formula & symmetry & functional & result \\
\hline
TiCoPt$_{2}$ & P4/mmm & r2SCAN meta-GGA & magnetic moment 0.00 μB per atom \\
Tl$_{2}$SrTa$_{2}$O$_{7}$ & C2/m & r2SCAN+rVV10 & first-neighbor distance r(Ta–O) 1.87 Å; first-neighbor distance r(Tl–O) 2.62 Å; first-neighbor distance r(Sr–O) 2.73 Å \\
CmRe$_{2}$O$_{8}$ & Fm$\bar{3}$m & r2SCAN meta-GGA & volume 20.4 Å³/atom \\
Li3Sb11S18 & P1 & r2SCAN+rVV10 & calculated minimum direct energy gap 1.40 eV; calculated band gap in the presence of spin-orbit coupling 1.27 eV \\
YScRhIr & F-43m & r2SCAN meta-GGA & optical reflectivity R at 450 nm 30 %; optical reflectivity R at 550 nm 50 %; optical reflectivity R at 633 nm 64 %; optical reflectivity R at 650 nm 65 % \\
Hf4Zr2In3C3 & C2/c & r2SCAN meta-GGA & Fermi-level density of states g(E$_{F}$) in the presence of SOC 0.24 per eV per atom \\
CsLiAgCl$_{3}$ & Cmcm & r2SCAN+rVV10 shifted to the HSE06 gap & real part of the refractive index for E ∥ a at 589 nm 1.78; index of refraction for b-polarized light (589 nm) 1.75; refractive index for 589 nm light polarised parallel to the c-axis 1.77 \\
lutetium pyrosilicate & P4$_{3}$2$_{1}$2 & r2SCAN meta-GGA & main component V$_{zz}$ of the EFG tensor at Lu -18.4 ×10²¹ V/m²; EFG asymmetry parameter η at the Lu site 0.78; abs(C$_{Q}$) for Lu 1556 MHz; maximum lutetium nuclear quadrupole resonance (NQR) frequency 312 MHz; main component V$_{zz}$ of the EFG tensor at Si -3.15 ×10²¹ V/m²; EFG asymmetry parameter η at the Si site 0.69 \\
WNi$_{2}$Ir & I$\bar{4}$m2 & r2SCAN meta-GGA & average volume of tungsten atoms by Bader partitioning 13.0 Å3; average volume of nickel atoms by Bader partitioning 10.5 Å3; average volume of iridium atoms by Bader partitioning 16.7 Å3 \\
Y$_{3}$Ag$_{2}$Sn & Cmmm & r2SCAN meta-GGA & volume 24.9 Å³/atom \\
Sc3ZnO & Cmcm & r2SCAN meta-GGA & first-neighbor distance r(Sc–O) 2.25 Å; first-neighbor distance r(Sc–Zn) 2.78 Å \\
Nb$_{5}$MoSb$_{2}$ & P$\bar{4}$m2 & r2SCAN meta-GGA & C$_{11}$ 347 GPa; C$_{12}$ 111 GPa; C$_{13}$ 107 GPa; C$_{33}$ 371 GPa; C$_{44}$ 84.2 GPa; C$_{66}$ 83.0 GPa \\
ScZrTe3 & C2/m & r2SCAN+rVV10 & bare conduction-electron plasma energy E$_{p}$ 3.06 eV; lowest principal unscreened plasma frequency 2.21 eV; lowest bulk plasmon energy 16.90 eV; α$_{s}$ (opaque sample) 61 %; visible light transmission (VLT) through a 10 nm film 35 %; width of the photon-energy range with hyperbolic dispersion 0.00 eV \\
YMnCo3B & P6/mmm & r2SCAN meta-GGA & G-modulus 44.7 GPa; Young's modulus 121 GPa; Poisson's ratio σ 0.35; volumetric mass density 7.09 g/cm3; bulk modulus B 133 GPa; universal anisotropic index 3.8 \\
CsNiGaF$_{6}$ & Imma & r2SCAN+U & calculated energy gap 4.94 eV \\
Ni$_{5}$Zn$_{4}$Al & P4/mmm & r2SCAN meta-GGA & optical reflectivity R at 450 nm 40 %; optical reflectivity R at 550 nm 55 %; optical reflectivity R at 633 nm 62 %; optical reflectivity R at 650 nm 63 % \\
La$_{4}$Co$_{2}$Ag & Cmcm & r2SCAN meta-GGA & magnetic moment 0.00 μB per atom \\
C$_{4}$H$_{10}$O$_{3}$S & P2$_{1}$/c & r2SCAN with spin–orbit coupling & r2SCAN-calculated gap including spin-orbit effects 4.96 eV \\
Sr$_{3}$ZnIn & Cmcm & r2SCAN meta-GGA & average partial charge on strontium by Bader partitioning 1.13 e; average partial charge on zinc by Bader partitioning -1.42 e; average partial charge on indium by Bader partitioning -1.97 e \\
Ni$_{4}$CuSn & C2/m & r2SCAN meta-GGA & enthalpy of formation -0.01 eV/atom \\
MgCrF$_{6}$ & P312 & r2SCAN+U & effective hole mass parallel to the ab plane 7.6 m0 \\
SrIn$_{2}$Ga$_{2}$ & I4/mmm & r2SCAN meta-GGA & Fermi-level DOS projected onto Sr 4d orbitals (per eV per Sr atom) 0.19; Fermi-level DOS projected onto In 5s orbitals (per eV per In atom) 0.014; Fermi-level DOS projected onto In 5p orbitals (per eV per In atom) 0.24; Fermi-level DOS projected onto Ga 4s orbitals (per eV per Ga atom) 0.068; Fermi-level DOS projected onto Ga 4p orbitals (per eV per Ga atom) 0.23 \\
ScNi$_{2}$Si & P6$_{3}$/mmc & r2SCAN meta-GGA & G-modulus 80.9 GPa; Young's modulus 206 GPa; Poisson's ratio σ 0.27; volumetric mass density 5.81 g/cm3; bulk modulus B 146 GPa; universal anisotropic index 0.14 \\
Ta2CAs & P63/mmc & r2SCAN meta-GGA & interband imaginary permittivity ε″ at 3 eV 13; interband imaginary permittivity ε″ at 5 eV 13 \\